Relaxed structures from a DFT study of randomly placed Zn atoms on Si sites in NiSi (Pnma); 6.2 per 100 lattice sites, or 12% of the Si sites

They can include metastable forms, forms that only their symmetry keeps from distorting, and reference structures, such as a clean host or a free molecule. Many lattices were held, and may come from another functional. Learned potentials proposed many of the starting structures, and made any amorphous part.

A periodic cell (96 Ni, 84 Si and 12 Zn atoms), relaxed in PBEsol with the lattice free:
192
Lattice="-0.0023 6.2864 -11.458 -10.5756 -6.278 -5.7259 -10.57 6.275 5.7197" pbc="T T T"
Ni -10.586 -0.786 -15.334
Si -12.238 0.795 -14.748
Zn -8.903 2.334 -13.782
Si -14.269 2.41 -13.823
Ni -15.794 4.116 -13.303
Ni -10.592 0.702 -13.191
Ni -10.569 4.003 -13.194
Ni -5.346 4.019 -13.22
Ni -13.168 0.81 -12.546
Ni -13.134 3.931 -12.547
Ni -7.866 4.052 -12.464
Ni -7.839 0.629 -12.441
Si -11.582 -0.839 -11.879
Si -11.506 2.36 -11.905
Si -6.292 2.359 -11.927
Si -11.533 5.531 -11.857
Si -16.796 5.496 -11.775
Si -6.278 5.553 -11.824
Si -9.634 -2.334 -11.066
Si -14.879 0.855 -11.104
Si -4.369 3.972 -11.09
Si -9.61 0.749 -11.05
Si -9.603 3.946 -11.021
Zn -14.919 3.921 -10.891
Ni -13.259 -0.812 -10.369
Ni -13.17 2.292 -10.356
Ni -7.966 2.338 -10.377
Ni -18.606 5.661 -10.395
Ni -7.953 -0.832 -10.336
Ni -2.761 5.518 -10.294
Ni -13.183 5.595 -10.348
Ni -7.996 5.56 -10.333
Ni -10.563 -3.862 -9.696
Ni -10.619 -0.798 -9.676
Ni -10.591 2.329 -9.682
Ni -5.36 2.404 -9.688
Ni -10.616 5.547 -9.664
Ni -5.367 5.472 -9.658
Ni -15.839 2.12 -9.554
Ni -15.886 5.767 -9.625
Zn -17.424 3.927 -9.162
Si -12.252 3.938 -9.073
Si -12.243 -2.408 -8.987
Si -12.249 0.744 -9.001
Si -6.947 0.765 -9.029
Si -7.01 3.939 -9.011
Si -1.695 3.944 -9
Si -6.979 7.106 -8.955
Si -12.262 7.174 -8.977
Si -17.588 7.087 -8.918
Si -14.197 -0.791 -8.189
Si -8.881 -0.815 -8.194
Si -14.147 2.335 -8.158
Si -8.893 2.342 -8.164
Si -3.648 2.375 -8.219
Si -19.447 5.489 -8.196
Si -8.94 5.521 -8.157
Si -3.598 5.472 -8.154
Si -14.151 5.569 -8.195
Zn -14.227 8.656 -8.137
Si -8.866 8.684 -8.133
Ni -10.464 -2.372 -7.56
Ni -5.198 6.975 -7.561
Ni -15.83 0.738 -7.456
Ni -10.531 0.745 -7.518
Ni -5.273 0.772 -7.502
Ni -10.55 3.913 -7.533
Ni -15.72 3.964 -7.484
Ni -5.297 3.967 -7.484
Ni -10.562 7.146 -7.483
Ni -10.478 10.181 -7.539
Ni -15.856 6.995 -7.422
Ni -13.136 3.95 -6.858
Ni -7.87 -2.358 -6.819
Ni -13.22 -2.31 -6.839
Ni -13.16 0.73 -6.803
Ni -7.896 0.739 -6.84
Ni -7.897 3.948 -6.815
Ni -2.666 3.881 -6.798
Ni -18.471 4.003 -6.786
Ni -7.984 7.055 -6.833
Ni -13.189 10.329 -6.782
Ni -7.9 10.326 -6.818
Ni -13.108 7.013 -6.739
Zn -11.637 -4.032 -6.213
Si -11.509 -0.883 -6.176
Si -6.251 -0.805 -6.154
Si -11.525 2.34 -6.186
Si -16.825 2.395 -6.19
Zn -11.535 11.91 -6.174
Si -6.261 2.345 -6.134
Si -16.771 5.432 -6.086
Si -11.513 5.488 -6.127
Si -6.295 5.58 -6.117
Zn -6.235 8.697 -6.142
Si -11.593 8.758 -6.136
Si -9.666 -5.445 -5.352
Si -9.605 -2.467 -5.345
Si -14.886 -2.392 -5.335
Si -9.642 0.709 -5.334
Si -4.311 0.735 -5.253
Si -14.886 0.769 -5.297
Si -14.843 3.917 -5.342
Si -9.553 3.923 -5.308
Si -4.405 3.961 -5.262
Si -14.849 7.073 -5.28
Si -9.733 7.125 -5.284
Si -9.56 10.272 -5.324
Ni -7.944 -3.987 -4.686
Ni -13.211 -0.838 -4.655
Ni -7.976 -0.817 -4.657
Ni -8.032 2.226 -4.731
Ni -18.571 2.449 -4.722
Ni -13.21 2.351 -4.674
Ni -2.762 2.453 -4.663
Ni -13.27 5.408 -4.66
Ni -8.061 5.673 -4.699
Ni -8.081 8.515 -4.651
Ni -13.335 8.765 -4.697
Ni -13.354 -3.949 -4.559
Ni -10.605 -0.882 -3.969
Ni -15.81 -0.844 -4.006
Ni -5.386 -0.843 -3.96
Ni -10.602 2.348 -4.001
Ni -5.304 2.282 -3.962
Ni -15.825 2.409 -4.004
Ni -10.579 5.421 -3.967
Ni -5.283 5.642 -3.975
Ni -10.577 8.791 -3.967
Ni -10.627 -3.918 -3.914
Ni -15.843 5.461 -3.921
Zn -17.491 0.766 -3.37
Zn -6.963 3.97 -3.392
Si -12.251 -2.427 -3.267
Si -7.017 -2.422 -3.27
Zn -1.665 0.723 -3.3
Si -12.202 0.762 -3.337
Si -6.98 0.779 -3.313
Si -17.506 3.87 -3.297
Si -12.245 3.929 -3.262
Zn -12.206 7.112 -3.29
Si -6.992 7.071 -3.248
Si -14.107 -0.796 -2.472
Si -8.898 -0.826 -2.465
Si -3.648 -0.81 -2.481
Si -19.389 2.334 -2.5
Si -14.188 2.301 -2.491
Si -8.847 2.34 -2.523
Si -8.809 8.726 -2.476
Si -3.599 2.319 -2.445
Si -14.107 5.527 -2.402
Si -8.907 5.514 -2.442
Ni -20.897 0.819 -1.887
Ni -10.461 3.838 -1.87
Ni -15.735 0.692 -1.757
Ni -10.518 0.785 -1.802
Ni -5.318 0.784 -1.775
Ni -15.811 3.914 -1.799
Ni -5.21 3.904 -1.764
Ni -10.366 7.228 -1.781
Ni -10.545 10.152 -1.767
Ni -18.453 0.732 -1.077
Ni -2.827 0.721 -1.069
Ni -13.13 0.799 -1.118
Ni -7.917 0.771 -1.095
Ni -13.234 3.818 -1.139
Ni -7.923 3.898 -1.095
Ni -7.876 7.07 -1.055
Ni -13.304 7.195 -1.05
Si -16.832 2.275 -0.497
Si -11.512 2.39 -0.458
Zn -11.592 5.557 -0.506
Si -6.289 2.38 -0.441
Si -6.26 5.446 -0.414
Si -11.563 8.567 -0.384
Si -9.649 3.919 0.322
Si -14.816 0.822 0.401
Si -9.612 0.827 0.427
Si -14.948 3.822 0.391
Si -4.386 0.788 0.474
Si -9.606 7.035 0.461
Ni -13.186 2.425 1.033
Ni -13.396 5.32 1.05
Ni -8.016 5.372 1.005
Ni -7.962 2.393 1.104
Ni -15.982 2.278 1.72
Ni -10.584 2.408 1.77
Ni -5.354 2.388 1.802
Ni -10.538 5.374 1.771
Si -12.256 3.976 2.502
Si -6.946 3.991 2.468
Si -8.869 5.506 3.22

A periodic cell (96 Ni, 84 Si and 12 Zn atoms), relaxed in PBEsol with the lattice free:
192
Lattice="-0.0012 -0.0082 -11.4212 -10.5703 -9.4507 -0.0084 -10.5693 9.45 0.0062" pbc="T T T"
Si -4.265 0.84 -11.074
Si -14.843 3.927 -11.052
Si -9.595 -5.494 -11.025
Si -14.89 -2.391 -11.048
Si -9.545 -2.3 -11.031
Si -4.318 -2.303 -10.957
Si -20.132 0.806 -10.976
Si -14.921 0.76 -10.981
Zn -9.691 0.774 -11.003
Si -9.596 3.825 -10.983
Si -4.374 3.846 -11.023
Si -9.623 7.058 -10.985
Ni -13.242 -4.002 -10.403
Ni -7.968 -3.99 -10.416
Ni -8.034 2.272 -10.387
Ni -13.239 5.541 -10.36
Ni -8.035 5.5 -10.421
Ni -13.206 -7.092 -10.284
Ni -7.946 -7.071 -10.316
Ni -18.523 -0.808 -10.322
Ni -13.292 -0.775 -10.309
Ni -7.968 -0.68 -10.349
Ni -2.618 -0.719 -10.329
Ni -13.272 2.294 -10.323
Ni -15.876 -3.951 -9.744
Ni -5.241 -4.008 -9.696
Ni -10.563 -3.87 -9.699
Ni -5.238 -0.618 -9.656
Ni -15.867 2.397 -9.66
Ni -10.637 5.442 -9.676
Ni -10.588 -7.085 -9.629
Ni -10.696 -0.915 -9.593
Ni -15.914 -0.847 -9.65
Ni -5.189 2.242 -9.579
Ni -10.764 2.449 -9.613
Ni -10.542 8.67 -9.636
Si -12.195 -5.484 -8.972
Si -6.931 -5.462 -8.983
Si -17.564 -2.476 -9.023
Si -12.287 -2.419 -9.011
Zn -6.878 -2.326 -9.01
Si -12.236 0.749 -8.969
Si -17.507 0.792 -8.97
Si -6.982 0.858 -8.963
Zn -6.955 3.835 -8.995
Si -12.313 3.954 -8.978
Si -12.203 7.096 -9.021
Si -1.63 0.809 -8.906
Si -8.904 -7.074 -8.155
Si -14.185 -3.971 -8.246
Si -8.791 -3.85 -8.165
Si -8.899 -0.761 -8.228
Si -3.532 -0.729 -8.187
Si -8.91 5.382 -8.213
Si -14.266 -0.86 -8.081
Si -19.376 -0.829 -8.094
Si -14.138 2.331 -8.147
Zn -8.909 2.356 -8.07
Si -14.194 5.534 -8.124
Si -3.592 2.372 -8.035
Ni -10.424 -5.366 -7.578
Ni -15.826 -2.551 -7.625
Ni -10.428 -8.755 -7.528
Ni -10.548 -2.411 -7.484
Ni -5.046 -2.218 -7.524
Ni -10.591 0.681 -7.46
Ni -15.776 0.872 -7.525
Ni -15.744 3.848 -7.534
Ni -10.613 3.983 -7.456
Ni -10.526 7.095 -7.491
Ni -5.252 0.728 -7.434
Ni -5.208 3.999 -7.42
Ni -13.143 -2.449 -6.861
Ni -7.895 -5.571 -6.836
Ni -13.217 -5.415 -6.823
Ni -8.005 -2.222 -6.77
Ni -13.208 0.741 -6.778
Ni -2.632 0.74 -6.753
Ni -18.471 0.87 -6.799
Ni -13.19 3.94 -6.788
Ni -7.964 6.917 -6.827
Ni -13.111 7.124 -6.809
Ni -7.828 0.614 -6.722
Ni -7.871 4.086 -6.656
Zn -6.272 -3.858 -6.264
Zn -11.526 -7.041 -6.192
Zn -16.837 -0.877 -6.186
Si -11.545 2.33 -6.175
Si -6.314 2.379 -6.203
Si -11.521 -3.985 -6.142
Si -11.578 -0.867 -6.13
Si -6.217 -0.901 -6.105
Si -0.934 -0.747 -6.128
Si -16.797 2.38 -6.13
Si -11.529 5.534 -6.127
Si -6.243 5.564 -6.061
Si -9.581 -5.484 -5.332
Si -14.908 -5.448 -5.278
Zn -14.908 -2.399 -5.253
Si -9.631 -2.417 -5.255
Si -4.27 -2.41 -5.326
Si -14.949 0.726 -5.297
Si -9.606 0.736 -5.315
Si -20.173 0.845 -5.291
Si -9.62 3.921 -5.29
Si -14.928 4.007 -5.292
Si -9.613 7.097 -5.275
Si -4.345 0.793 -5.248
Ni -13.173 -4.051 -4.661
Ni -13.278 2.369 -4.664
Ni -13.201 5.505 -4.659
Ni -7.941 -7.034 -4.634
Ni -7.984 -3.931 -4.634
Ni -7.962 -0.855 -4.613
Ni -18.608 -0.771 -4.579
Ni -13.252 -0.765 -4.622
Ni -2.646 -0.777 -4.633
Ni -7.973 2.314 -4.638
Ni -2.754 2.412 -4.596
Ni -8.021 5.544 -4.575
Ni -10.659 -4 -3.961
Ni -10.656 -0.818 -3.96
Ni -10.61 2.333 -3.957
Ni -10.547 -7.02 -3.899
Ni -16.06 -4.044 -3.905
Ni -5.32 -3.876 -3.933
Ni -5.293 -0.886 -3.949
Ni -15.902 2.375 -3.944
Ni -5.356 2.401 -3.947
Ni -10.622 5.502 -3.922
Ni -10.607 8.687 -3.919
Ni -15.943 -0.708 -3.827
Si -6.951 -5.427 -3.268
Si -12.299 -2.417 -3.308
Si -17.527 -2.339 -3.298
Si -6.933 0.736 -3.297
Si -17.549 0.81 -3.29
Si -12.3 0.794 -3.315
Si -1.646 0.866 -3.326
Si -12.272 3.923 -3.273
Si -12.266 -5.542 -3.22
Si -6.974 -2.417 -3.225
Si -7.039 3.892 -3.241
Si -12.251 7.077 -3.247
Si -8.924 -0.84 -2.485
Si -3.545 -0.826 -2.473
Si -14.191 2.38 -2.458
Si -8.848 -7.024 -2.45
Zn -14.194 -3.923 -2.43
Si -19.473 -0.762 -2.412
Si -14.207 -0.831 -2.445
Si -8.911 2.281 -2.398
Si -3.655 2.391 -2.42
Si -8.928 5.517 -2.415
Zn -8.931 -3.897 -2.321
Zn -14.175 5.54 -2.323
Ni -10.615 0.731 -1.865
Ni -5.152 0.672 -1.873
Ni -10.513 -8.602 -1.782
Ni -15.895 -2.334 -1.752
Ni -10.625 -2.244 -1.774
Ni -15.834 0.817 -1.752
Ni -15.849 3.864 -1.754
Ni -10.553 3.885 -1.787
Ni -5.274 3.927 -1.801
Ni -10.53 7.105 -1.759
Ni -10.563 -5.603 -1.735
Ni -5.266 -2.212 -1.713
Ni -7.912 0.66 -1.188
Ni -18.49 -2.357 -1.086
Ni -18.457 0.833 -1.075
Ni -13.22 0.776 -1.098
Ni -2.56 0.791 -1.114
Ni -7.972 3.945 -1.111
Ni -13.136 -5.615 -1.019
Ni -7.816 -5.61 -1.031
Ni -13.136 -2.265 -1.031
Ni -7.798 -2.193 -1.013
Ni -2.528 -2.221 -0.998
Ni -13.097 3.802 -1.038
Si -11.53 -3.92 -0.499
Si -6.237 -3.902 -0.48
Si -6.271 5.449 -0.455
Si -11.562 5.49 -0.466
Si -11.523 -7.11 -0.368
Si -16.846 -0.78 -0.425
Si -11.553 -0.743 -0.362
Si -0.897 -0.73 -0.403
Si -16.792 2.348 -0.371
Si -11.522 2.284 -0.399
Zn -6.275 2.28 -0.442
Si -6.221 -0.658 -0.337

A periodic cell (96 Ni, 84 Si and 12 Zn atoms), relaxed in PBEsol with the lattice free:
192
Lattice="5.29 0.0015 -11.4527 10.5938 6.2776 5.7314 5.2871 -12.5409 0.0009" pbc="T T T"
Si 6.294 -2.297 -11.037
Ni 7.912 -3.923 -10.383
Ni 8.02 -0.879 -10.404
Ni 7.891 -6.985 -10.346
Ni 10.529 -7.093 -9.665
Ni 10.464 -10.05 -9.606
Ni 10.552 -3.9 -9.648
Ni 5.128 -0.953 -9.612
Si 8.84 -8.579 -8.999
Si 14.214 -8.572 -9.001
Si 8.925 -5.458 -8.99
Si 8.903 -2.362 -8.964
Si 8.843 0.766 -9.037
Si 12.239 -10.177 -8.208
Si 12.261 -7.058 -8.2
Si 6.959 -3.885 -8.208
Si 12.256 -0.756 -8.22
Si 6.961 -7.012 -8.15
Si 12.315 -3.877 -8.124
Zn 6.961 -0.806 -8.119
Ni 10.581 -8.573 -7.494
Ni 15.887 -8.471 -7.494
Ni 15.944 -5.731 -7.524
Ni 10.63 -5.483 -7.492
Ni 5.263 -2.474 -7.479
Ni 10.617 -2.341 -7.484
Ni 10.556 0.708 -7.519
Ni 5.291 0.862 -7.501
Ni 7.965 -8.591 -6.797
Ni 13.247 -8.604 -6.835
Ni 13.197 -5.564 -6.796
Ni 7.967 -5.427 -6.792
Ni 8.044 -2.516 -6.759
Ni 13.161 -2.227 -6.769
Ni 8.025 0.924 -6.78
Ni 18.572 -5.671 -6.664
Ni 13.319 0.637 -6.739
Ni 13.345 4.103 -6.686
Zn 14.909 -3.882 -6.331
Si 4.339 -0.796 -6.222
Si 9.676 2.41 -6.196
Si 14.872 2.377 -6.24
Si 9.593 -10.172 -6.148
Si 9.607 -7.015 -6.119
Si 14.873 -7.031 -6.075
Si 9.658 -3.942 -6.091
Si 14.921 -0.862 -6.091
Si 9.556 -0.787 -6.134
Si 14.99 5.53 -6.059
Si 6.253 -2.411 -5.356
Si 16.873 -2.358 -5.368
Si 11.537 0.767 -5.36
Si 6.251 -8.631 -5.313
Si 11.52 -8.594 -5.347
Si 6.255 -5.482 -5.279
Si 11.568 -5.484 -5.253
Si 16.791 -5.469 -5.324
Si 11.543 -2.357 -5.278
Si 6.298 0.813 -5.337
Si 16.814 0.815 -5.295
Si 11.589 3.965 -5.334
Ni 7.894 -10.209 -4.654
Ni 7.809 -0.888 -4.733
Ni 13.217 2.316 -4.67
Ni 7.869 2.502 -4.73
Ni 13.188 -7.087 -4.595
Ni 7.888 -7.037 -4.647
Ni 7.922 -3.93 -4.575
Ni 13.166 -3.907 -4.607
Ni 18.478 -3.925 -4.622
Ni 13.214 -0.789 -4.601
Ni 2.695 -0.713 -4.649
Ni 18.456 -7.028 -4.539
Ni 10.53 -10.164 -3.966
Ni 5.263 -0.794 -3.998
Ni 10.597 -0.797 -3.988
Ni 10.628 2.383 -4.037
Ni 15.837 2.43 -3.967
Ni 5.23 -7.08 -3.946
Ni 10.567 -7.085 -3.937
Ni 15.839 -7.062 -3.905
Ni 5.293 -3.919 -3.905
Ni 10.522 -3.911 -3.9
Ni 15.898 -3.858 -3.933
Ni 15.868 -0.825 -3.92
Zn 8.913 0.801 -3.373
Si 14.221 -8.678 -3.251
Si 8.886 -8.625 -3.288
Si 19.531 -5.488 -3.285
Si 14.223 -5.444 -3.277
Si 14.205 -2.381 -3.269
Si 3.599 -2.348 -3.328
Si 3.635 0.8 -3.286
Si 14.254 0.79 -3.308
Si 14.128 3.884 -3.255
Si 8.905 -5.515 -3.222
Si 8.913 -2.281 -3.247
Si 6.922 -7.094 -2.472
Si 6.968 -0.734 -2.514
Si 12.293 -0.732 -2.469
Si 6.988 2.322 -2.525
Si 12.286 2.311 -2.472
Si 6.953 -10.227 -2.422
Si 12.334 -7.093 -2.384
Si 17.49 -7.088 -2.354
Si 7.024 -3.907 -2.359
Si 12.216 -3.873 -2.413
Si 17.595 -3.907 -2.439
Si 1.703 -0.744 -2.44
Ni 10.659 3.756 -1.863
Ni 5.306 -8.659 -1.771
Ni 10.612 -8.618 -1.792
Ni 10.685 -5.595 -1.847
Ni 5.321 -5.458 -1.778
Ni 15.963 -5.377 -1.817
Ni 5.326 -2.361 -1.804
Ni 15.932 -2.368 -1.771
Ni 10.66 -2.19 -1.807
Ni 5.329 0.812 -1.803
Ni 10.679 0.792 -1.769
Ni 15.921 0.833 -1.765
Ni 13.222 -8.75 -1.101
Ni 7.961 -8.602 -1.094
Ni 7.903 -5.615 -1.1
Ni 18.557 -5.485 -1.075
Ni 13.244 -5.41 -1.127
Ni 2.703 -2.364 -1.114
Ni 13.242 -2.294 -1.095
Ni 7.932 -2.218 -1.096
Ni 2.769 0.794 -1.108
Ni 7.907 0.787 -1.101
Ni 13.324 0.785 -1.082
Ni 13.291 3.876 -1.09
Zn 9.561 -3.916 -0.475
Si 4.359 -0.796 -0.456
Si 9.611 -10.156 -0.418
Zn 14.908 -7.104 -0.4
Si 4.343 -7.031 -0.404
Si 9.634 -7.033 -0.417
Si 4.337 -3.893 -0.409
Si 14.899 -3.93 -0.4
Si 14.934 -0.794 -0.426
Si 9.599 -0.718 -0.387
Si 9.633 2.339 -0.382
Si 14.906 2.336 -0.346
Si 6.25 -8.66 0.406
Si 6.219 -5.517 0.424
Si 16.817 -5.53 0.4
Si 11.547 -5.427 0.367
Si 6.312 -2.352 0.447
Si 6.21 0.817 0.407
Si 11.601 0.81 0.372
Si 11.572 -8.683 0.456
Si 11.46 -2.336 0.462
Zn 11.504 3.937 0.535
Zn 6.298 -11.783 0.56
Ni 12.999 -7.032 0.991
Ni 13.142 -3.795 0.964
Ni 7.825 -0.661 1.037
Ni 7.88 2.223 1.011
Ni 7.938 -10.099 1.094
Ni 7.904 -7.02 1.082
Ni 7.772 -4.047 1.099
Ni 13.231 -0.815 1.081
Ni 13.231 2.302 1.116
Ni 10.528 -7.034 1.737
Ni 10.584 -4.006 1.779
Ni 15.89 -3.897 1.763
Ni 5.244 -0.785 1.76
Ni 10.603 -0.64 1.76
Ni 10.535 2.127 1.834
Ni 5.189 2.334 1.769
Ni 15.907 -6.867 1.891
Zn 8.979 3.941 2.338
Zn 14.109 -5.427 2.444
Zn 8.945 -2.35 2.395
Si 8.933 -5.436 2.49
Si 14.171 -2.449 2.471
Si 8.855 0.777 2.514
Si 14.213 0.779 2.457
Si 12.35 -7.096 3.196
Si 12.345 -0.762 3.248
Si 12.239 2.347 3.272
Zn 12.246 -3.962 3.429
Zn 7.001 2.415 3.361
Ni 10.745 -2.12 3.931
Ni 15.936 -5.464 3.997
Ni 10.633 0.703 3.998
Ni 10.705 3.969 3.998
Ni 13.37 -2.243 4.709
Ni 13.285 0.805 4.661
Si 14.869 -3.985 5.32
